Calculated properties

crystal  symmetry  system  functional  remark  result
scandium digermanide  Cmcm, No. 63  (131) face  DFT-LDA  -  surface energy γ 1.3 J/m^2
B4 Ca1 Ta1  P6/mmm, No. 191  -  r2SCAN, from the optical spectrum  -  intraband plasma energy ħω_p 4.56 eV
MgS  F-43m  -  Boltzmann equation in r2SCAN+rVV10  -  wave-like tunneling fraction of the lattice thermal conductivity at room temperature from the Boltzmann transport equation with r2SCAN 0.47 %; ratio of maximum to minimum directional lattice thermal conductivity at room temperature from the Boltzmann transport equation with the r2SCAN functional 1.00; r2SCAN BTE phonon thermal conductivity κph in the direction of poorest heat conduction at room temperature 41.91 W/mK; mean relative phonon linewidth at room temperature (BTE, r2SCAN) 0.66 %; direction-averaged lattice thermal conductivity κL at room temperature from dispersion-corrected r2SCAN 41.9 W/mK
Nb3 S2  Pnma, No. 62  -  r2SCAN+rVV10  -  plasma frequency for light polarized along a 1.85 eV; Drude plasma frequency for E ∥ b 3.62 eV; Drude plasma frequency for E ∥ c 1.39 eV; maximum plasma frequency over all directions 3.62 eV
Ag2 Co1 Cu1 O4  P2/m, No. 10  -  hybrid DFT (HSE06)  -  calculated Eg^dir 1.66 eV; calculated band gap with SOC 1.40 eV
NGO  P63cm, No. 185  -  DFT (r2SCAN)  -  E_form -2.8 eV atom⁻¹
Ba3 Ir1 N3  P63/m, No. 176  -  DFT (r2SCAN)  -  magnetic moment per atom 0.0 Bohr magnetons per atom
Cu1 Ga1 Se4 Sn1  I-4, No. 82  -  TASK  -  calculated Eg,dir^TASK − Eg,fund^TASK 0.00 eV
AlTi3N4  Pm-3m  -  DFT (r2SCAN)  -  phonon-limited resistivity at room temperature along the most conductive direction (r2SCAN, with any spin-orbit correction) 21.24 μΩ·cm
Ba1 La1 Mg1 O6 Ru1  I-4, No. 82  -  r2SCAN with the gap of HSE06, with independent particles  -  film k at 365 nm 0.34; film n at 365 nm 2.37
Fe4CoSn  P4/mmm  (001) surface  DFT (r2SCAN)  -  electron work function 4.5 eV
Cr2 Hf1  Fd-3m, No. 227  -  DFT (r2SCAN)  -  largest atomic magnetic moment 2.10 μ_B; magnetization 0.00 T; magnitude of the spin polarization at the Fermi level 0.00 %; energy by which FM order is favored over the best competing order -16 meV per magnetic atom
Cd4TeS3  Pmn21  -  HSEsol  without LO-TO splitting  ω_max(Γ) 293 cm⁻¹
CaAl12O19  P63/mmc  -  G0W0@r2SCAN  -  calculated smallest vertical QP gap minus fundamental QP gap (G₀W₀ without e–h interaction) 0.00 eV
Fe5 Pt1  Cmmm, No. 65  (131) face  DFT (r2SCAN)  -  surface energy γ 2.4 J/m^2
Ca1 La2 Se4  I-42d, No. 122  -  r2SCAN+rVV10  -  mass per unit volume 5.75 g/cc; signed distance to the hull of all other phases (positive above) 6 meV/atom; E_coh 5.41 eV atom⁻¹
Al1 O6 Te1 Y1  P312, No. 149  -  G0W0 with spin-orbit coupling  -  calculated band-gap energy 6.5 eV
Hg1 Te3 Zn2  Cc, No. 9  temperature: 300  Boltzmann equation in PBEsol  -  average lattice thermal conductivity at room temperature from the Boltzmann transport equation (PBEsol) 2.24 W/mK; smallest eigenvalue of κ_lat (PBEsol, phonon BTE, T = 300 K) 1.96 W/mK; PBEsol-BTE phonon thermal conductivity anisotropy factor (maximum/minimum) at room temperature 1.24; mean relative phonon linewidth at room temperature (BTE, PBEsol) 2.07 %; fraction of lattice thermal conductivity due to wave-like tunneling at room temperature from the Boltzmann transport equation with PBEsol 4.25 %
Ga2 Sc7 Te2  C2/m, No. 12  -  DFT (PBEsol)  -  E_form -0.7 eV atom⁻¹
C3 In2 Zr5  R-3m, No. 166  -  r2SCAN with the coupling to phonons  -  r2SCAN Sommerfeld coefficient 7.12 mJ/(mol K²)
S5 Sn2 Tl2  C2/c, No. 15  -  DFT (r2SCAN)  -  r2SCAN electronic dielectric constant 7.29
O1 P1 Y1 Zn1  R-3m, No. 166  -  r2SCAN+rVV10  -  E_form -2.1 eV atom⁻¹
BaNd2NiO5  Immm  -  Boltzmann equation in r2SCAN+U  -  off-diagonal share of the phonon thermal conductivity at room temperature in an r2SCAN+U BTE calculation 20.00 %; mean fractional linewidth ⟨Γ/ω⟩ at room temperature from the r2SCAN+U phonon Boltzmann equation 7.20 %
Al2 S5 Zn2  P21, No. 4  -  evGW0  -  calculated band-gap energy 5.0 eV